Simulation summary

When Pb3SnGe4Te8 in No. 8 is calculated with derived from perturbation theory for the dielectric response (r2SCAN), the largest principal refractive index is 5.82 and the mean Born charge of Ge is 5.97 e.

When W3Mo2Te6S4 in No. 1 is calculated with r2SCAN, the bulk modulus is 28 GPa.

When InS9 in No. 148 is calculated with r2SCAN, the reflectance at 58.4 nm by TDDFT is 9.7 %, the reflectance at 30.4 nm by TDDFT is 0.19 %, the depth of absorption at 58.4 nm by TDDFT is 14.9 nm, the depth of absorption at 30.4 nm by TDDFT is 113.2 nm and the depth of absorption at 30.4 nm over that at 58.4 nm is 7.6.

We ran phonons alone in PBEsol, with the spins held in order, at 300 K on MnAg3 in P4/nmm and found that its phonon-limited resistivity at 300 K is 14.42 μΩ cm and its phonon-limited mean free path of electrons at 300 K is 17.0 nm.

When HoNb3O6 in No. 8 (without spin polarization) is calculated with r2SCAN, the volume is 12.8 Å³ per atom.

When Sr2PtAu in Fm-3m is calculated with r2SCAN+rVV10, the spin polarisation of the current, negative for the minority spin is 0.00 %, the root-mean-square Fermi velocity is 7.32 10⁵ m/s, the lowest plasma frequency of any direction is 5.30 eV, the resistivity times mean free path is 14.1 10⁻¹⁶ Ω m², the resistivity times mean free path, along the best axis is 14.1 10⁻¹⁶ Ω m² and the resistivity times mean free path, along the worst axis is 14.1 10⁻¹⁶ Ω m².

We ran evGW0 from r2SCAN on (As2)(S6)2(As4O6)2 in No. 166 and found that its least direct gap by evGW0 is 4.38 eV.

When Sc2SnSe4 in No. 63 is calculated with r2SCAN+rVV10, the bulk modulus is 59 GPa.

We ran r2SCAN on GdBiFe2O6 in No. 31 and found that its formation energy is -2.10 eV per atom.

We ran r2SCAN+rVV10 on WB2S4 in No. 156 and found that its shear modulus is 45 GPa and its Young's modulus is 107 GPa.

When Sc7O2N5 in No. 12 (wavelength: 633, thickness: 10) is calculated with PBEsol, the redness a* is 4, the yellowness b* is -31, the chroma C* is 31, the share of sunlight that a flat surface absorbs is 47 %, the transmittance of daylight through a film 10 nm thick is 93 % and the width of the hyperbolic range of photon energy is 0.00 eV.

We ran r2SCAN+D4 on SiS in No. 36 and found that its bulk modulus is 30 GPa.

When As2Te in P-3m1 is calculated with r2SCAN+D4, with independent particles, the film's extinction coefficient k at 248 nm is 2.26 and the film's refractive index n at 248 nm is 1.13.

When InAsTe3 in No. 160 is calculated with HSEsol, the calculated band gap is 0.38 eV.

We ran r2SCAN on Y5RhAu9 in No. 107 and found that its phonon-limited resistivity at 300 K along the best direction in r2SCAN is 21.09 μΩ cm, its ratio of the highest to the lowest resistivity by direction in r2SCAN is 2.70, its phonon-limited resistivity at 77 K by Ziman's formula in r2SCAN is 5.58 μΩ cm, its rise of the phonon-limited resistivity with temperature at 300 K in r2SCAN is 0.345 % per K, its Drude lifetime of the electrons at 300 K in r2SCAN is 18.4 fs and its plasma energy in r2SCAN is 3.16 eV.

When Ni3P in No. 82 is calculated with r2SCAN, the net magnetic moment is 0.00 μB per atom.